| formula | space group | case | functional | remark | result |
|---|---|---|---|---|---|
| W3S5Se | P3m1 | - | HSE06+D3(BJ) | doubtful: it includes the strain energy of another functional's geometry | formation energy -0.9 eV per atom |
| Ti2PdNi3Al2 | P3m1 | +1% uniaxial strain along [1-100] | PBEsol | - | theoretical band gap 0.0 eV |